Simulation summary

Task: estimate the r2SCAN result for Ge-doped Σ9 (221)[11̄0] symmetric tilt grain boundary in bcc Mo (substituting for Mo 0.8 Å from the boundary plane, one solute atom per 0.89 nm²) (remark: this method missed its lab check).
Answer: E_seg vs. substitutional solute in bulk Mo (E_seg < 0: segregation favored) -0.86 eV